## LaGdO2I2 (P4mm)
r2SCAN+rVV10 shifted to the HSE06 gap results
static index of refraction (electronic only): 2.11
electronic part of the relative permittivity (εel): 4.47
n at 589 nm: 2.17
zero-frequency electronic birefringence Δn(0): 0.091
Δn(589 nm): 0.101
νd: 27

## indium sesquiselenide (In2Se3) (I41/amd)
r2SCAN+rVV10 shifted to the HSE06 gap results
static index of refraction (electronic only): 2.82
electronic part of the relative permittivity (εel): 7.95
n at 589 nm: 3.17
zero-frequency electronic birefringence Δn(0): 0.024
Δn(589 nm): 0.005
absorption threshold for vertical transitions at α = 1 μm⁻¹: 1.59 eV
experiment: In2Se3 (phase not stated): electronic permittivity 9.53